Simulation summary

Task: estimate the r²SCAN result for Hf₆GeAs₃P₂ in C2/m.
Answer: nearest-neighbour Hf–P distance 2.56 Å, nearest-neighbour Hf–Ge distance 2.66 Å and nearest-neighbour Hf–As distance 2.69 Å

Q: What does r²SCAN give for La₂MgPd₃Sn₄ in P4̄m2?
A: The nearest-neighbour Pd–Sn distance is 2.63 Å, the nearest-neighbour Mg–Sn distance is 2.79 Å and the nearest-neighbour La–Sn distance is 3.44 Å.

Task: estimate the r2SCAN+rVV10 result for C₃₆H₂₄Cl₄N₂O₈ in P1̄.
Answer: nearest-neighbour H–O distance 1.06 Å, nearest-neighbour H–N distance 1.07 Å, nearest-neighbour C–H distance 1.08 Å, nearest-neighbour C–O distance 1.22 Å, minimum C–C interatomic distance 1.35 Å and nearest-neighbour C–Cl distance 1.72 Å

Task: estimate the r²SCAN result for VRh₃Pt₁₂ in P4/mmm.
Answer: minimum Pt–Pt interatomic distance 2.73 Å, nearest-neighbour V–Pt distance 2.73 Å and nearest-neighbour Rh–Pt distance 2.74 Å

Q: What does r²SCAN give for Mg₃Ag in Pmmn?
A: The nearest-neighbour Mg–Ag distance is 2.97 Å and the minimum Mg–Mg interatomic distance is 2.97 Å.

Task: estimate the r2SCAN+rVV10 result for Cs₂RbAg₃Bi₂ in R3̄m.
Answer: nearest-neighbour Ag–Bi distance 2.79 Å, nearest-neighbour Cs–Bi distance 3.76 Å and nearest-neighbour Rb–Bi distance 4.24 Å

Q: What does r2SCAN+rVV10 give for C₈H₁₂IN₃ in P1̄?
A: The nearest-neighbour C–H distance is 1.08 Å, the nearest-neighbour C–N distance is 1.16 Å and the nearest-neighbour H–I distance is 2.73 Å.

Task: estimate the r2SCAN+rVV10 result for C22H24N6O12Zn2 in P-1.
Answer: nearest-neighbour H–O distance 0.97 Å, nearest-neighbour H–C distance 1.08 Å, nearest-neighbour C–O distance 1.25 Å, nearest-neighbour N–C distance 1.31 Å, minimum C–C interatomic distance 1.39 Å and nearest-neighbour Zn–O distance 1.97 Å